According to DFT (r2SCAN), Bi2LuLa (#123) has an elastic constant C33 of 131.7 GPa, an elastic constant C44 of 22.67 GPa, a Poisson's ratio (Hill average) of 0.246, a longitudinal speed of sound in a polycrystal of 3.301 km/s, a transverse speed of sound in a polycrystal of 1.917 km/s and an elastic Debye temperature of 196.3 K.
At the rev-vdW-DF2 level, Ga2SSe2 (P-3m1) shows an elastic constant C33 of 28.71 GPa, an elastic constant C44 of 4.60 GPa and a Poisson's ratio (Hill average) of 0.344.